## Sb3AsTe6 in P21/m
r²SCAN+rVV10 results
m*e (∥ layers): 0.17 m₀
me* (DOS): 0.28 m₀
effective density of states in the conduction band at 300 K: 3.8e+18 cm^-3
energy separation to the next conduction band: 0.20 eV
hole effective mass mh*: 0.84 m₀
in-plane effective mass of holes: 0.80 m₀

## Ag2InAsS4 in P1, triclinic
r2SCAN results
Ag 4d PDOS per atom integrated over occupied states: 9.9
band center ε_4d − E_VBM of occupied Ag states: -3.36 eV
In 5s PDOS per atom integrated over occupied states: 1.0
band center ε_5s − E_VBM of occupied In states: -6.63 eV
In 5p PDOS per atom integrated over occupied states: 1.5
As 4s PDOS per atom integrated over occupied states: 1.8

## NaLaRu2O8 in P1, triclinic
r2SCAN results
O 2p PDOS per atom integrated over occupied states: 4.7
band center ε_2p − E_VBM of occupied O states: -3.53 eV

## Sr2IrIn in Amm2, orthorhombic
r2SCAN results
real part of the dielectric function at 633 nm: -1.3
imaginary dielectric function ε2(633 nm): 12

## Cs3RbK2F6 in C2/m, monoclinic
r2SCAN results
Cs 5p PDOS per atom integrated over occupied states: 5.9
band center ε_5p − E_VBM of occupied Cs states: -5.32 eV
Rb 4p PDOS per atom integrated over occupied states: 6.0
band center ε_4p − E_VBM of occupied Rb states: -7.43 eV
K 3p PDOS per atom integrated over occupied states: 6.0
band center ε_3p − E_VBM of occupied K states: -10.03 eV

## C22H42Si2 in P-1, triclinic
r²SCAN+rVV10 results
me* (DOS): 6.9 m₀
effective density of states in the conduction band at 300 K: 4.5e+20 cm^-3
energy separation to the next conduction band: 0.04 eV
hole effective mass mh*: 2.7 m₀
mdh*: 4.5 m₀
effective density of states in the valence band at 300 K: 2.4e+20 cm^-3

## Ti4Ni3Pd2 in C2/m
r2SCAN results
Ti 3d PDOS per atom integrated over occupied states: 2.9
occupied Ti 3d band center relative to the Fermi level: -2.04 eV
Ni 3d PDOS per atom integrated over occupied states: 8.8
occupied Ni 3d band center relative to the Fermi level: -2.09 eV
Pd 4d PDOS per atom integrated over occupied states: 9.2
occupied Pd 4d band center relative to the Fermi level: -4.17 eV

## Sr2SnS5 in P2_12_12, orthorhombic
r2SCAN results
atomic volume: 24 Å³ per atom